crystal & symmetry & theory & result \\
\hline
NbNiTe5 & Cmcm & r2SCAN+rVV10 & d$_{NN}$(Ni–Te) 2.56 Å; d$_{NN}$(Nb–Te) 2.82 Å \\
VO$_{5}$As & #62 & r2SCAN & d$_{NN}$(V–O) 1.57 Å; d$_{NN}$(As–O) 1.67 Å \\
LaTe$_{2}$S & #63 & r2SCAN+rVV10 & d$_{NN}$(La–S) 2.87 Å; nearest-neighbour spacing d(Te–Te) 3.01 Å \\
Ta$_{2}$CoSe$_{6}$ & #2 & r2SCAN+rVV10 & d$_{NN}$(Co–Se) 2.33 Å; d$_{NN}$(Ta–Se) 2.59 Å \\
PdPoCl$_{2}$ & #11 & r2SCAN+rVV10 & d$_{NN}$(Pd–Cl) 2.49 Å; d$_{NN}$(Pd–Po) 2.66 Å; d$_{NN}$(Po–Cl) 2.85 Å \\
VMnSbO$_{6}$ & #60 & r2SCAN+U & d$_{NN}$(V–O) 1.68 Å; d$_{NN}$(Sb–O) 1.97 Å; d$_{NN}$(Mn–O) 2.11 Å \\
Na$_{2}$TeCl$_{6}$ & #148 & r2SCAN+rVV10 & d$_{NN}$(Te–Cl) 2.56 Å; d$_{NN}$(Na–Cl) 2.78 Å \\
IrBa$_{3}$ & #65 & r2SCAN+rVV10 & d$_{NN}$(Ba–Ir) 3.01 Å \\
Cs2LiAlP2 & Ibam & r2SCAN+rVV10 & d$_{NN}$(Al–P) 2.42 Å; d$_{NN}$(Li–P) 2.67 Å; d$_{NN}$(Cs–P) 3.49 Å \\
Mo$_{15}$S$_{19}$ & #176 & r2SCAN & d$_{NN}$(Mo–S) 2.40 Å \\
Bi$_{2}$Se$_{2}$S & #166 & r2SCAN+rVV10 & d$_{NN}$(Bi–Se) 2.84 Å; d$_{NN}$(Bi–S) 2.99 Å \\
Zr3C2N & P-3m1 & r2SCAN & d$_{NN}$(Zr–C) 2.29 Å; d$_{NN}$(Zr–N) 2.35 Å \\
Ti4CN3 & R-3m & r2SCAN & d$_{NN}$(Ti–C) 2.12 Å; d$_{NN}$(Ti–N) 2.12 Å \\
BaSbSe$_{2}$F & #2 & r2SCAN+rVV10 & d$_{NN}$(Sb–Se) 2.51 Å; d$_{NN}$(Ba–F) 2.66 Å \\
TiBiAsO$_{5}$ & #2 & r2SCAN+rVV10 & d$_{NN}$(As–O) 1.77 Å; d$_{NN}$(Ti–O) 1.77 Å; d$_{NN}$(Bi–O) 2.18 Å \\
Mo$_{2}$WO$_{8}$ & #164 & r2SCAN+rVV10 & d$_{NN}$(Mo–O) 1.71 Å; d$_{NN}$(W–O) 1.93 Å \\
FeO & #15 & r2SCAN+U & d$_{NN}$(Fe–O) 2.05 Å \\
Ag$_{2}$CrO$_{6}$P & #12 & r2SCAN & d$_{NN}$(P–O) 1.53 Å; d$_{NN}$(Cr–O) 1.59 Å; d$_{NN}$(Ag–O) 2.21 Å \\
Ag2HfF6 & P-62m & r2SCAN & d$_{NN}$(Hf–F) 2.06 Å; d$_{NN}$(Ag–F) 2.44 Å \\
In$_{2}$Cu$_{2}$Te$_{3}$S & #5 & r2SCAN+rVV10 & d$_{NN}$(Cu–S) 2.27 Å; d$_{NN}$(In–S) 2.54 Å; d$_{NN}$(Cu–Te) 2.57 Å \\
V$_{2}$ZrO$_{6}$ & #8 & r2SCAN+U & d$_{NN}$(V–O) 1.76 Å; d$_{NN}$(Zr–O) 2.09 Å \\
GdHBr$_{2}$ & #194 & r2SCAN+rVV10 & d$_{NN}$(Gd–H) 2.23 Å; d$_{NN}$(Gd–Br) 2.94 Å \\
SnPtSe$_{4}$ & #10 & r2SCAN+rVV10 & d$_{NN}$(Pt–Se) 2.53 Å; d$_{NN}$(Sn–Se) 2.67 Å \\
CoLa & #166 & r2SCAN+rVV10 & nearest-neighbour spacing d(Co–Co) 2.31 Å; d$_{NN}$(La–Co) 3.06 Å \\
Bi14PdBr16 & P-1 & r2SCAN+rVV10 & d$_{NN}$(Bi–Br) 2.74 Å; d$_{NN}$(Bi–Pd) 2.96 Å \\
CrDyO$_{4}$ & #141 & r2SCAN & d$_{NN}$(Cr–O) 1.69 Å; d$_{NN}$(Dy–O) 2.30 Å \\
Fe$_{2}$SrAs$_{2}$ & #139 & r2SCAN & d$_{NN}$(Fe–As) 2.43 Å; d$_{NN}$(Sr–As) 3.31 Å \\
Sn$_{2}$Cu$_{5}$Te$_{7}$ & #5 & r2SCAN+rVV10 & d$_{NN}$(Cu–Te) 2.54 Å; d$_{NN}$(Sn–Te) 2.78 Å \\
Ni$_{3}$Ba$_{2}$O$_{8}$ & #12 & r2SCAN+U & d$_{NN}$(Ni–O) 1.86 Å; d$_{NN}$(Ba–O) 2.47 Å \\
Ag$_{2}$CuN$_{4}$O$_{12}$ & #2 & r2SCAN & d$_{NN}$(N–O) 1.23 Å; d$_{NN}$(Cu–O) 1.94 Å; d$_{NN}$(Ag–O) 2.40 Å \\
W$_{2}$As$_{3}$ & #12 & r2SCAN & nearest-neighbour spacing d(As–As) 2.49 Å; d$_{NN}$(W–As) 2.52 Å \\
cubic In$_{2}$O$_{3}$ & - & r2SCAN & d$_{NN}$(In–O) 2.14 Å \\